Computed values

## ZrSnS2Se2 in P3m1, under biaxial strain of +1.2% in the (0001) plane
DFT-LDA results
mean electron mass: 0.42 electron masses

## Ca2Ta2O7 in Fd-3m, under biaxial strain of +2% in the (001) plane
HSE06 hybrid DFT results
mean electron mass: 0.71 electron masses

## CaSbAsO6 in P-31m
OFR2 results
mean electron mass: 0.47 electron masses

## C7H8O2Te in P-1
rVV10 results
mean electron mass: 2.18 electron masses

## As2SO2 in C2
r²SCAN+D3(BJ) results
mean electron mass: 0.76 electron masses

## LiSn2Cl5 in P1
HSE06 hybrid DFT results
mean electron mass: 0.64 electron masses

## thortveitite-type Sc2Si2O7, under an applied pressure of 2.5 GPa
HLE17 results
mean electron mass: 2.87 electron masses

## Li2NbVSe4 in P-6m2
r²SCAN-L results
remark: doubtful: the gap is so narrow that the bands may be inverted
mean electron mass: 1.09 electron masses

## LiHg2TlS4 in I-42m
r2SCAN meta-GGA results
mean electron mass: 0.13 electron masses

## SrTiV2O8 in P-3m1
DFT (PBEsol) results
mean electron mass: 1.03 electron masses

## ordered RuAs1.5P0.5 in Pm
WC results
mean electron mass: 0.71 electron masses

## CaC2 in I4/mmm
AM05 results
mean electron mass: 0.44 electron masses

## MgBeMn2Te4 in Cm, +4.5% uniaxial deformation along [010], cell otherwise fixed
DFT (PBEsol) results
mean electron mass: 3.02 electron masses

## α-NiMoO4 in C2/m, +2.4% biaxial strain in the (100) plane, other dimensions held
r2SCAN meta-GGA results
remark: doubtful
mean electron mass: 1.95 electron masses

## zinc-blende AlN, under an applied pressure of 3 GPa
DFT-LDA results
mean electron mass: 0.37 electron masses

## C24H28N2O4 in C2/c, at 1 GPa
r²SCAN+D3(BJ) results
mean electron mass: 1.56 electron masses

## C6H4ClN3 in P-1
r²SCAN+D3(BJ) results
remark: doubtful
mean electron mass: 3.79 electron masses

## AgSnCl3 in P1
TASK results
mean electron mass: 1.13 electron masses

## LN-type ZnSnO3
PBEsol+D3(BJ) results
mean electron mass: 0.19 electron masses

## C18H16S2 in P2_1/c, under an applied pressure of 1.5 GPa
TASK results
mean electron mass: 2.76 electron masses

## PbSiOSe2 in P2_12_12_1
r²SCAN+rVV10 results
mean electron mass: 0.49 electron masses

## Sr2GeO2S2 in C2/m
r2SCAN meta-GGA results
remark: doubtful
mean electron mass: 0.70 electron masses

## InGa5P6 in Pmm2
r2SCAN meta-GGA results
mean electron mass: 0.32 electron masses

## cubic CaSiO3 perovskite in Pm-3m, -4.5% uniaxial strain along [001], other dimensions held
rMGGAC results
mean electron mass: 0.48 electron masses

## ScHfNO2 in I2_12_12_1
mBEEF results
mean electron mass: 0.68 electron masses

## Gd2HfN2S2 in I4/mmm
r2SCAN meta-GGA results
mean electron mass: 0.25 electron masses

## BaPb2Te3 in P-3m1, under biaxial strain of +0.5% in the (0001) plane
GLLB-SC results
mean electron mass: 0.22 electron masses

## C6H6S6 in P21/c, at 4.5 GPa
vdW-DF-cx results
mean electron mass: 1.36 electron masses

## C16H11ClO in P1
HISS results
remark: doubtful
mean electron mass: 5.20 electron masses

## MgAl2Se2Te2 in C2
SCAN results
mean electron mass: 0.31 electron masses

## Ag2HfSO6 in Fm-3m, under an applied pressure of 2.5 GPa
r2SCAN meta-GGA results
mean electron mass: 0.33 electron masses

## In4SiO8 in C2/m
DFT (PBEsol) results
mean electron mass: 0.23 electron masses